Ta4Mo2C5 [R-3m] was studied in DFT (r2SCAN), where its formation enthalpy equals -0.52 eV/atom.
BiPtTiO₆ [Pna2₁] was studied in r2SCAN+rVV10, where its formation enthalpy equals -1.71 eV/atom.
CuFeSc₂O₅ [Pna2₁] was studied in r2SCAN+U, where its formation enthalpy equals -2.65 eV/atom.
SrO [Pm-3m] was studied in r2SCANh, where its formation enthalpy equals -2.59 eV/atom. In experiments on SrO (Fm-3m), the formation enthalpy is -141.2 kcal/mol.